Simulation summary

We ran PET-MAD-S 1.6 (machine-learned potential) on InGaBi₂ (space group Pmm2) and found that its arithmetic mean of the Voigt and Reuss shear moduli is 15.05 GPa, its isotropic Young's modulus in the Voigt–Reuss–Hill (VRH) scheme is 40.63 GPa, its isotropic Poisson ratio (VRH) is 0.350, its speed of sound (longitudinal, polycrystalline) is 2.706 km s⁻¹, its transverse sound velocity vt of the polycrystalline aggregate is 1.301 km s⁻¹ and its Debye temperature from elastic constants is 143.2 K.

We ran MACE-MPA-0 (machine-learned potential) on TiRuRh₂ (space group P4/mmm) and found that its arithmetic mean of the Voigt and Reuss shear moduli is 105.9 GPa, its isotropic Young's modulus in the Voigt–Reuss–Hill (VRH) scheme is 275.0 GPa, its elastic constant C11 is 315.6 GPa, its elastic constant C12 is 186.9 GPa, its elastic constant C13 is 174.7 GPa and its elastic constant C33 is 343.7 GPa.

We ran PET-OMat-S (machine-learned potential) on Ca₂NiPd (space group Fm3̄m) and found that its arithmetic mean of the Voigt and Reuss shear moduli is 17.68 GPa, its isotropic Young's modulus in the Voigt–Reuss–Hill (VRH) scheme is 47.72 GPa, its elastic constant C11 is 65.94 GPa, its elastic constant C12 is 46.45 GPa, its elastic constant C44 is 26.32 GPa and its isotropic Poisson ratio (VRH) is 0.350.

When KHg₂BSe₂S₂ (space group Pmn2₁) is calculated with SevenNet-l3i5 (machine-learned potential), the arithmetic mean of the Voigt and Reuss shear moduli is 10.64 GPa, the isotropic Young's modulus in the Voigt–Reuss–Hill (VRH) scheme is 29.14 GPa, the isotropic Poisson ratio (VRH) is 0.370, the speed of sound (longitudinal, polycrystalline) is 3.038 km s⁻¹, the transverse sound velocity vt of the polycrystalline aggregate is 1.381 km s⁻¹ and the Debye temperature from elastic constants is 158.4 K.

When YInO3 (space group Pna21) is calculated with MACE-MPA-0 (machine-learned potential), the arithmetic mean of the Voigt and Reuss shear moduli is 56.16 GPa, the isotropic Young's modulus in the Voigt–Reuss–Hill (VRH) scheme is 148.4 GPa, the isotropic Poisson ratio (VRH) is 0.321, the speed of sound (longitudinal, polycrystalline) is 5.873 km s⁻¹, the transverse sound velocity vt of the polycrystalline aggregate is 3.013 km s⁻¹ and the Debye temperature from elastic constants is 421.8 K.

We ran PET-OMat-S (machine-learned potential) on ZrNiB₄ (space group Cmmm) and found that its arithmetic mean of the Voigt and Reuss shear moduli is 149.7 GPa, its isotropic Young's modulus in the Voigt–Reuss–Hill (VRH) scheme is 370.1 GPa, its isotropic Poisson ratio (VRH) is 0.236, its speed of sound (longitudinal, polycrystalline) is 8.502 km s⁻¹, its transverse sound velocity vt of the polycrystalline aggregate is 4.998 km s⁻¹ and its Debye temperature from elastic constants is 795.3 K.

When Sn₂AsTe (space group R3̄m) is calculated with MACE-MPA-0 (machine-learned potential), the arithmetic mean of the Voigt and Reuss shear moduli is 23.94 GPa, the isotropic Young's modulus in the Voigt–Reuss–Hill (VRH) scheme is 61.67 GPa, the elastic constant C11 is 78.65 GPa, the elastic constant C12 is 27.21 GPa, the elastic constant C13 is 38.38 GPa and the elastic constant C33 is 70.95 GPa.

When InGa₄BAs₆ (space group P3m1) is calculated with GFN1-xTB (tight binding), the arithmetic mean of the Voigt and Reuss shear moduli is 27.11 GPa, the isotropic Young's modulus in the Voigt–Reuss–Hill (VRH) scheme is 71.78 GPa, the elastic constant C11 is 103.9 GPa, the elastic constant C12 is 49.94 GPa, the elastic constant C13 is 42.15 GPa and the elastic constant C33 is 138.4 GPa.